{"compound": "gas-phase dissociation Co(vtms)(CO)(NO) → Co(CO)(NO) + SiMe3(vinyl)", "system": "vtms: vinyltrimethylsilane", "method": "B2GP-PLYP-D3(BJ)//ωB97X-D3(BJ)", "remark": "not checked against measurements", "BDE(0 K) [eV]": 1.50}
{"compound": "gas-phase dissociation NbCl4(SMe) → NbCl3(SMe) + Cl", "method": "CCSD(T)//ωB97X-D3(BJ)", "remark": "not checked against measurements; some of this molecule's thresholds have a large triples correction", "BDE(0 K) [eV]": 2.95}
{"compound": "the gas-phase dissociation Te(NHMe)(NEtMe) → Te(NEtMe) + NHMe", "method": "PBE0-D3(BJ)//ωB97X-D3(BJ)", "remark": "not checked against measurements", "BDE(0 K) [eV]": 1.88}
{"compound": "AlCl2(Me-amd)(g) → AlCl2(g) + Me-amd(g)", "system": "Me-amd: N,N'-dimethylacetamidinato", "method": "CCSD(T)//ωB97X-D3(BJ)", "remark": "not checked against measurements", "BDE(0 K) [eV]": 5.39}
{"compound": "unimolecular gas-phase decomposition of Y(NCO)3 to Y(NCO)2 + NCO", "method": "PBE0-D3(BJ)//ωB97X-D3(BJ)", "remark": "not checked against measurements", "BDE(0 K) [eV]": 5.21}
{"compound": "gas-phase loss of pyridine from NbCl5(py)", "system": "py: pyridine", "method": "PBE0-D3(BJ)//ωB97X-D3(BJ)", "remark": "not checked against measurements", "BDE(0 K) [eV]": 1.11}
{"compound": "gas-phase dissociation P(NH2)(NHtBu)2 → P(NHtBu)2 + NH2", "method": "PBE0-D3(BJ)//ωB97X-D3(BJ)", "remark": "not checked against measurements", "BDE(0 K) [eV]": 3.30}
{"compound": "the gas-phase dissociation MnCp(C2Me2)(CO) → Mn(C2Me2)(CO) + Cp", "system": "C2Me2: 2-butyne", "method": "B2GP-PLYP-D3(BJ)//ωB97X-D3(BJ)", "remark": "not checked against measurements; a ground state's spin is unsure; spin-contaminated", "BDE(0 K) [eV]": 3.82}
{"compound": "gas-phase dissociation SeMe(NEt2) → Se(NEt2) + CH3", "method": "ωB97M-V//ωB97X-D3(BJ)", "remark": "not checked against measurements", "BDE(0 K) [eV]": 2.20}
{"compound": "gas-phase dissociation Nb(NtBu)Cl → Nb(NtBu) + Cl", "method": "CCSD(T)//ωB97X-D3(BJ)", "remark": "not checked against measurements; some of this molecule's thresholds have a large triples correction", "BDE(0 K) [eV]": 4.74}
{"compound": "gas-phase dissociation TiH(NHMe)3 → TiH(NHMe)2 + NHMe", "method": "CCSD(T)//ωB97X-D3(BJ)", "remark": "not checked against measurements", "BDE(0 K) [eV]": 3.89}
{"compound": "gas-phase dissociation Sb(SMe)3 → Sb(SMe)2 + SMe", "method": "ωB97M-V//ωB97X-D3(BJ)", "remark": "not checked against measurements", "BDE(0 K) [eV]": 2.41}
{"compound": "the gas-phase dissociation CHF2CF2CHF2 → CHF2CF2CHF + F", "system": "parent molecule: 1,1,2,2,3,3-hexafluoropropane", "method": "CCSD(T)//ωB97X-D3(BJ)", "remark": "not checked against measurements", "BDE(0 K) [eV]": 5.02}
{"compound": "gas-phase dissociation Sc(NH2)(OEt)2 → Sc(OEt)2 + NH2", "method": "B2GP-PLYP-D3(BJ)//ωB97X-D3(BJ)", "remark": "not checked against measurements", "BDE(0 K) [eV]": 4.23}
{"compound": "gas-phase dissociation AsCl2(OiPr) → AsCl2 + OiPr", "method": "ωB97M-V//ωB97X-D3(BJ)", "remark": "not checked against measurements", "BDE(0 K) [eV]": 3.24}
{"compound": "gas-phase dissociation AlCl2(iPr-amd) → AlCl(iPr-amd) + Cl", "system": "iPr-amd: N,N'-diisopropylacetamidinato", "method": "B2GP-PLYP-D3(BJ)//ωB97X-D3(BJ)", "remark": "not checked against measurements", "BDE(0 K) [eV]": 5.37}